Computed values

2H-tungsten diselenide (P6₃/mmc, #194), Se vacancy next to N on the Se site, 2H phase, at the experimental lattice parameters, q = -1 by DFT-r2SCAN (remark: the ground state's spin is unsure) -> net atomic charge from Bader analysis for one Se atom 5.3 Å from the center of the defect -0.58 e